Simulation summary

* KLaCo3Ge3 [P4/nmm]: r2SCAN+rVV10 average volume per atom 19.0 A^3/atom
* LaCeScPN$_5$ [Fmmm]: r2SCAN E$_{form}$ -1.55 eV atom⁻¹
* Np$_4$Te$_5$ [I4/m]: r2SCAN (remark: the magnetic order is undecided) net magnetic moment μ 1.94 μB/atom
* Al$_2$TeO$_6$ [P321]: HSE06 calculated band gap 5.07 eV
* NbTeSeBr$_2$ [P-1]: r2SCAN+D4 average volume per atom 28.7 A^3/atom
* Ta$_2$MoO$_6$ [C2/m]: r2SCAN+U net magnetic moment μ 0.00 μB/atom
* NaScSnO4 [Pmc21]: LDA bulk elastic modulus 129 GPa
* YRh$_2$P$_2$ [I4/mmm]: r2SCAN net magnetic moment μ 0.00 μB/atom
* Rh$_2$In$_2$Sn [P3m1]: PBEsol bulk elastic modulus 134 GPa
* Li$_3$Al$_3$SbAsTe$_2$Br$_2$ [Pmm2]: DD-RSH-CAM with spin-orbit coupling calculated band gap 2.26 eV
* KLiSc$_2$Te$_4$ [Cmcm]: r2SCAN+rVV10 calculated band gap 0.88 eV
* InSn$_3$ [P-4m2]: r2SCAN+rVV10 mass density 7.15 g/cc, energy above the convex hull of competing phases 100 meV/atom, cohesive energy 3.16 eV atom⁻¹, DOS(E$_F$) 0.48 per eV per atom